DFT results

formula, space group, system, method, CBM depth below vacuum [eV]
CuBiSCl2, Cmcm, "(100) surface, 4.0 Å film", PBEsol+D3, 4.56
SnSb2Te4, -, "freestanding sheet, with +1% equibiaxial strain applied in the sheet plane", HSE, 4.31